According to GGA-PBEsol, tin substituting for cadmium (SnCd) in zinc-blende CdSe (1/16 substitution) has a ΔE_sub of 1.11 eV.
At the WC level, tantalum substituting for germanium (TaGe) (site 2 of 2) in α-Ge3N4 (1/12 substitution) (remark: doubtful: it includes the strain energy of another functional's geometry) shows a ΔE_sub of -0.24 eV.
At the HSE06 hybrid DFT level, mercury substituting for aluminum (HgAl) (site 4 of 6) in Al6P3AsSb2 (space group P3m1, #156) (1/18 substitution) (remark: doubtful: it includes the strain energy of another functional's geometry) shows a ΔE_sub of 1.31 eV.
At the r²SCAN+rVV10 level, Ni substituting for Co in MgLaCoAl2 (space group P4/mmm) (1 in 8) shows a ΔE_sub of -0.23 eV.
According to HSE06 hybrid DFT, zirconium substituting for titanium (ZrTi) (site 2 of 3) in SrPb2Ti3O9 (space group Pm, #6) (1/6 substitution) (remark: doubtful: it includes the strain energy of another functional's geometry) has a ΔE_sub of -0.76 eV.
According to r2SCAN meta-GGA, lead substituting for indium (PbIn) (site 6 of 7) in ordered In0.875Ga0.125As0.75Sb0.25 (space group Pm, #6) (1/14 substitution) has a ΔE_sub of 1.18 eV.
According to MS0, germanium substituting for silicon (GeSi) in high-pressure clinoenstatite (MgSiO3) (space group C2/c, #15) (1/12 substitution) (remark: doubtful: it includes the strain energy of another functional's geometry) has a ΔE_sub of 3.23 eV.
At the rVV10 level, tellurium substituting for astatine (TeAt) in GeBrAt (space group P3m1, #156) (1/9 substitution) shows a ΔE_sub of 1.22 eV.
At the GGA-PBEsol level, indium substituting for aluminum (InAl) (site 3 of 4) in Ga3Al4As2Sb5 (space group P1, #1) (1/8 substitution) shows a ΔE_sub of 0.27 eV.
According to HSE06 hybrid DFT, Sc substituting for Pd in L12 FePd3 (space group Pm-3m) (1 in 24) has a ΔE_sub of -2.09 eV.
According to DFT-LDA, Al substituting for Co (next to 8 Co, 2 Nb and 2 W) in TiNbWCo9 (space group Amm2) (1 in 18) (remark: doubtful: it includes the strain energy of another functional's geometry) has a ΔE_sub of -0.27 eV.
According to BEEF-vdW, aluminum substituting for cadmium (AlCd) (site 2 of 4) in Mg2Cd4S5Se (space group Cm, #8) (1/12 substitution) (remark: doubtful: it includes the strain energy of another functional's geometry) has a ΔE_sub of 0.19 eV.
At the r²SCAN+rVV10 level, copper substituting for hafnium (CuHf) in 1T-HfS2 (1/9 substitution) shows a ΔE_sub of 7.08 eV.
According to GGA-PBEsol, Ru substituting for Co in La3CoBi (space group R-3m) (1 in 7) has a ΔE_sub of -0.03 eV.
At the PET-OMat-S (machine-learned potential) level, zinc substituting for nitrogen (ZnN) in pyrite PtN2 (1/16 substitution) shows a ΔE_sub of 4.42 eV.
According to HSE06 hybrid DFT, P substituting for N (3-fold site) in Zr3N4 (space group R-3m) (1 in 28) has a ΔE_sub of 1.74 eV.
At the r2SCAN meta-GGA level, Zn substituting for Si in ZrNi2Si2 (space group I4/mmm) (1 in 10) shows a ΔE_sub of 1.63 eV.
At the r2SCAN meta-GGA level, V substituting for Cr in CrCu7 (space group Fm-3m) (1 in 4) shows a ΔE_sub of 0.13 eV.
At the r2SCAN meta-GGA level, bismuth substituting for polonium (BiPo) in Cd2SPo (space group I-42d, #122) (1/8 substitution) shows a ΔE_sub of 1.63 eV.
According to r²SCAN+SOC, silicon substituting for germanium (SiGe) in Sc5Ge2Te2 (space group Cmce, #64) (1/8 substitution) (remark: doubtful: it includes the strain energy of another functional's geometry) has a ΔE_sub of 0.17 eV.
At the GGA-PBEsol level, platinum substituting for gold (PtAu) in Zr4AuSnC2 (space group P-6m2, #187) (1/4 substitution) shows a ΔE_sub of -0.39 eV.
According to TM, germanium substituting for indium (GeIn) in Ti3In (space group Pm-3m, #221) (1/8 substitution) has a ΔE_sub of -1.05 eV.
According to r2SCAN meta-GGA, copper substituting for ruthenium (CuRu) (next to 1 Hf and 7 Sc) in Sc2HfRu3 (space group P-3m1, #164) (1/18 substitution) has a ΔE_sub of 0.19 eV.
At the GGA-PBEsol level, lead substituting for indium (PbIn) (next to 3 As and 1 Sb) in ordered In0.25Al0.75As0.125Sb0.875 (space group P3m1, #156) (1/6 substitution) shows a ΔE_sub of 0.98 eV.
According to MACE-MPA-0 (machine-learned potential), manganese substituting for nickel (MnNi) (next to 5 Co, 2 Fe and 5 Ni) in Fe2Co3Ni4 (space group C2/m, #12) (1/16 substitution) has a ΔE_sub of 0.20 eV.
According to HSE06 hybrid DFT, oxygen substituting for carbon (OC) (site 1 of 2) in ordered Ge0.5Si5.5C (space group R3m, #160) (1/6 substitution) (remark: doubtful: this method may have relaxed the cell to another structure than the given one) has a ΔE_sub of -4.12 eV.
According to r2SCAN meta-GGA, aluminum substituting for copper (AlCu) in SrCuO2 (space group Cmcm, #63) (1/8 substitution) has a ΔE_sub of -3.88 eV.
According to r²SCAN+SOC, iodine substituting for tellurium (I_Te) in VSiTe (space group P4/nmm, #129) (1/8 substitution) (remark: doubtful: it includes the strain energy of another functional's geometry) has a ΔE_sub of 0.33 eV.
According to r2SCAN meta-GGA, magnesium substituting for strontium (MgSr) in BaSr2Sc2O6 (space group I4/mmm, #139) (1/6 substitution) (remark: doubtful: the cell's symmetry or starting geometry may have kept it from a lower structure) has a ΔE_sub of 2.07 eV.
According to HSE06 hybrid DFT, Ru substituting for Ti in anatase TiO2 (space group I41/amd) (1 in 10) has a ΔE_sub of 7.34 eV.
At the GGA-PBEsol level, selenium substituting for phosphorus (SeP) (site 3 of 10) in BaSi7P10 (space group P1, #1) (1/20 substitution) (remark: doubtful) shows a ΔE_sub of 0.35 eV.
According to HSE06 hybrid DFT, Ga substituting for Al (site 2 of 3) in La2Ir3CuAl4 (space group C222) (1 in 12) has a ΔE_sub of 0.19 eV.